Calculated properties

HfGeZrTiO8 (I-4, tetragonal); r²SCAN; hole effective mass (harmonic mean over directions) 2.150 m0
ScInN2 (P4/mmm, tetragonal), +1.5% [001] uniaxial strain; MS2; hole effective mass (harmonic mean over directions) 0.511 m0; strain energy per atom 1.877 meV/atom; axial stress under uniaxial loading (tensile positive) 3.558 GPa
NdOBr (Cmme, orthorhombic), +0.75% [100] uniaxial strain; PBEsol (remark: doubtful: the gap is so narrow that the bands may be inverted); hole effective mass (harmonic mean over directions) 8.382 m0
HfSi5C6 (P3m1, trigonal); PBE; hole effective mass (harmonic mean over directions) 0.794 m0
CdSnO3 (C2/m, monoclinic); PBE (remark: doubtful); hole effective mass (harmonic mean over directions) 1.505 m0
In3Al5N8 (P3m1, trigonal), [1-100]–[0001] shear strain: +1.5%; PBEsol; hole effective mass (harmonic mean over directions) 0.596 m0; strain energy per atom 0.575 meV/atom; σ_shear 0.994 GPa
LiBrF6 (R-3); TPSS (remark: doubtful); hole effective mass (harmonic mean over directions) 6.674 m0
orthorhombic ZnSiN2 (Pna21, orthorhombic), -2% [001] uniaxial strain; PBE+D3; hole effective mass (harmonic mean over directions) 1.082 m0; strain energy per atom 4.628 meV/atom; axial stress under uniaxial loading (tensile positive) -7.263 GPa
CdHg2Zn5Se8 (Pm, monoclinic), using the CdHg2Zn5S8 cell parameters; LDA; hole effective mass (harmonic mean over directions) 0.191 m0
BaPbZr2O6 (P4/mmm, tetragonal); PBEsol (remark: doubtful); hole effective mass (harmonic mean over directions) 1.488 m0
YAgSTe (Pmm2, orthorhombic); GLLB-SC; hole effective mass (harmonic mean over directions) 0.627 m0
TiO2(B) (C2/m, monoclinic), -1.5% [010] uniaxial strain; PBEsol (remark: doubtful); hole effective mass (harmonic mean over directions) 3.889 m0 [experiment: unstrained TiO2 (anatase, I41/amd): hole mass = 0.8 m_e (298 K)]
InGaP2 (P3m1, trigonal), (10-10) in-plane biaxial strain of -2.25%; PBE; hole effective mass (harmonic mean over directions) 0.182 m0; strain energy per atom 10.83 meV/atom; average of the two in-plane principal stresses (tension taken as positive) -3.279 GPa
KScSn2O6 (P4/mmm, tetragonal); PBE; hole effective mass (harmonic mean over directions) 1.526 m0
LaSc2S4Cl (P4/mmm, tetragonal); PBEsol; hole effective mass (harmonic mean over directions) 0.613 m0; Hill shear modulus 16.07 GPa; VRH-averaged elastic modulus E 44.23 GPa; single-crystal elastic constant C11 95.71 GPa; single-crystal elastic constant C12 62.53 GPa
antifluorite Be2C, -0.75% [111] uniaxial strain; r²SCAN; hole effective mass (harmonic mean over directions) 0.298 m0; strain energy per atom 0.571 meV/atom; axial stress under uniaxial loading (tensile positive) -3.667 GPa
PbSiC2 (P-4m2, tetragonal); PBE; hole effective mass (harmonic mean over directions) 0.238 m0
MgPbSe2 (R3m, rhombohedral); RPBE+U; hole effective mass (harmonic mean over directions) 0.750 m0
SnSi7C8 (R3m, rhombohedral), +2% [11-20] uniaxial strain; PBE (remark: doubtful: the gap is so narrow that the bands may be inverted); hole effective mass (harmonic mean over directions) 0.615 m0
LiH2N (I-4, tetragonal), pressurized to 2 GPa; PBEsol; hole effective mass (harmonic mean over directions) 3.602 m0
GeSi2O6 (C2, monoclinic), -2.4% [100] uniaxial strain; PBE (remark: doubtful); hole effective mass (harmonic mean over directions) 3.785 m0
ZrSi2O6 (C222), +1.2% biaxial strain in the (001) plane; LDA (remark: doubtful); hole effective mass (harmonic mean over directions) 1.823 m0
calcite-type GaBO3 (R-3c); r²SCAN (remark: doubtful); hole effective mass (harmonic mean over directions) 1.429 m0
KZnLuH6 (P3m1, trigonal); optB86b-vdW; hole effective mass (harmonic mean over directions) 0.422 m0
Sc3Y2Al3N8 (Cm, monoclinic), (010) in-plane biaxial strain of -2.4%; r²SCAN; hole effective mass (harmonic mean over directions) 0.567 m0; strain energy per atom 15.62 meV/atom; average of the two in-plane principal stresses (tension taken as positive) -9.430 GPa
Ba2BiNbO6 (I4/m, tetragonal); PBE; hole effective mass (harmonic mean over directions) 0.376 m0
BaTiTe2H2 (Pmm2, orthorhombic); PBEsol (remark: doubtful: the gap is so narrow that the bands may be inverted); hole effective mass (harmonic mean over directions) 0.290 m0
AlSe, sheet, +1.5% uniaxial strain along a shortest lattice vector, other dimensions held; PBEsol; hole effective mass (harmonic mean over directions) 0.748 m0; strain energy per atom 1.155 meV/atom; uniaxial stress (tension positive) 0.616 N/m
MgZnGe2O6 (R3, rhombohedral); PW91 (remark: doubtful); hole effective mass (harmonic mean over directions) 2.315 m0
Sc3BN4 (Pm, monoclinic), pressurized to 6 GPa; optB86b-vdW; hole effective mass (harmonic mean over directions) 0.998 m0
YSc2GaN4 (C2/m), -2.4% uniaxial strain along [001]; PBEsol (remark: doubtful: the gap is so narrow that the bands may be inverted); hole effective mass (harmonic mean over directions) 0.225 m0
Al4AsSb3 (Cm, monoclinic), (010) in-plane biaxial strain of +1.5%; PBEsol; hole effective mass (harmonic mean over directions) 0.169 m0; strain energy per atom 4.363 meV/atom; average of the two in-plane principal stresses (tension taken as positive) 1.700 GPa